DFT results

amorphous Si₂₈B₂₄N₅₄C₈H₁₀ cell representing SiBCN with 8 at.% H, reaction B-N + NH3 → B-NH2 + H-N of one molecule with one B-N bond, at one 1.51 Å bond picked for a low product, with the attacked B bonded to 3 N, and the leaving N to 1 B and 2 Si at angles of 96° and 105° to the bond, with the molecule beside it, before it reacts by r²SCAN+rVV10 (remark: the glass is a bond-switching model) → interatomic distance from the attacked B center to the leaving-group N 1.51 Å, d(B–N) between the attacked atom and the N from the molecule 5.50 Å, N(molecule)–H(transferred) distance 1.02 Å, interatomic distance between the departing N and the migrating H 7.34 Å
a-BN (sp²), reaction B-N + H2 → B-H + H-N of one molecule with one B-N bond, at one 1.51 Å bond picked for a low transition state and for a low product, with the attacked B bonded to 3 N, and the leaving N to 3 B at angles of 105° and 135° to the bond, in the product by r²SCAN+rVV10 (remark: the glass is a bond-switching model) → interatomic distance from the attacked B center to the leaving-group N 3.41 Å, distance between the attacked B and the attacking H of the molecule 1.19 Å, d(H_attacking–H_transferred) 4.10 Å, interatomic distance between the departing N and the migrating H 1.01 Å